Simulation summary

compound  space group  case  theory  remark  result
AgCuAl  Imm2  -  optB86b-vdW  -  electronic density of states near the Fermi level (within about 0.2 eV) 0.225 states/eV per atom; average v_F 10.93 10⁵ m/s
EuTe  Fm-3m  (001) slab, 9.6 Å thick film  LDA  doubtful  electronic density of states near the Fermi level (within about 0.2 eV) 0.595 states/eV per atom; spin polarization near the Fermi level 88.41 %